DFT results

TiPdSi₂(010) (space group Pmc2₁), 4.8 Å thick layer; WC; ionization energy 4.64 eV
GaP(0001) (space group R3̄m), 6.4 Å thick layer; PBEsol+SOC; ionization energy 4.94 eV [measured: GaP (F-43m): ionisation energy 5.86 eV]
hexagonal Na₃Sb(0001), 14.2 Å thick layer; HSE06; ionization energy 3.17 eV [measured: Na3Sb (P63/mmc): ionisation energy 3.1 eV (film, effective photoemission threshold of photocathode)]
Al₃PAs₂(112̄0) (space group P3m1), 6.0 Å thick layer; PBE+D3; ionization energy 5.24 eV
WMoSe₄ (space group C2/m), two-dimensional crystal, 2 ML; rev-vdW-DF2; ionization energy 5.30 eV
wurtzite CdSe(101̄0), 3.7 Å thick layer; WC; ionization energy 5.57 eV [measured: CdSe (wurtzite, P63mc): ionisation energy 6.62 eV (photothreshold)]
In₂SeS, selenium-site antimony (Sb_Se) in a sheet, 1-in-8 replacement; optB86b-vdW (remark: doubtful); ionization energy 5.86 eV
MoSSe (space group Cm), two-dimensional crystal, 5 ML; LDA (remark: doubtful); ionization energy 5.37 eV
Sb₂SeTe₂ (space group Pm), two-dimensional crystal, 3 ML; PBE+D3(BJ) (remark: doubtful); ionization energy 4.95 eV
SnSi3 (space group C2/m), (110) surface, 3.9 Å film, hydrogen-capped; PBEsol; ionization energy 5.75 eV
zinc-blende BN(110), 7.7 Å thick layer; LDA; ionization energy 6.89 eV
ThOSe(100) (space group P4/nmm), 4.0 Å thick layer; PBEsol; ionization energy 6.04 eV
In₂GaAs₂Sb(112̄0) (space group P3m1), 4.3 Å thick layer; PBEsol; ionization energy 5.08 eV
monoclinic AlNbO₄(100), 11.6 Å thick layer; vdW-DF-cx; ionization energy 7.66 eV
SiSSe, sheet; HSE06 (remark: doubtful); ionization energy 6.53 eV
tolbachite (CuCl₂), two-dimensional crystal, 2 ML; PBE+D3(BJ); ionization energy 6.60 eV
B1 CaSe(110), 12.5 Å thick layer; PBEsol; ionization energy 4.41 eV
In₃TeSeS (space group Cm), two-dimensional crystal, 1 monolayer; LDA; ionization energy 5.95 eV
Ga3AlP3As (space group Cm), (010) surface, 5.9 Å film; LDA; ionization energy 5.61 eV
Ga₂SeS, neutral vacant gallium site (Va_Ga) (next to 1 Ga, 2 S and 1 Se) in a sheet, 36 atoms per supercell; HSE06@PBE (remark: doubtful); ionization energy 6.21 eV
CdCl2 (space group R-3m), sheet, 2 layers; r²SCAN+D4; ionization energy 8.36 eV
CdHgTe₂(110) (space group Pmc2₁), 4.0 Å thick layer; PBEsol+D3(BJ); ionization energy 5.25 eV
SnTe (space group R3̄m), two-dimensional crystal, 3 ML; rev-vdW-DF2; ionization energy 4.43 eV
SrCaSTe(112̄0) (space group R3m), 4.4 Å thick layer; PBE; ionization energy 4.76 eV
Ga4AlN5 (space group I-4), (100) surface, 10.6 Å film; HSE06@PBE; ionization energy 6.33 eV
CSi₃(112̄0) (space group R3m), 3.4 Å thick layer; PBEsol; ionization energy 4.98 eV
Hf₂S₃Se, neutral vacant hafnium site (Va_Hf) (next to 5 S and 1 Se) in a sheet, 36 atoms per supercell; LDA; ionization energy 6.53 eV
ZrSn₂S₆ (space group C2/m), two-dimensional crystal, 1 monolayer; r²SCAN+D3(BJ); ionization energy 6.97 eV
KNaTe(001) (space group Pnma), 18.5 Å thick layer; r2SCAN; ionization energy 3.66 eV
HfZrO4 (space group P21/m), (010) surface, 3.6 Å film; PBEsol; ionization energy 6.14 eV
Mg3ZnO4 (space group R-3m), (11-20) surface, 6.0 Å film; LDA; ionization energy 5.07 eV
SiGeO₄(100) (space group P2₁), 13.0 Å thick layer; r2SCAN; ionization energy 7.19 eV